First-principles data

formula & space group & theory & atomic volume [Å^3/atom] \\
\hline
cubic Ca2FeI6 & Fm-3m & DFT-LDA & 30.5 \\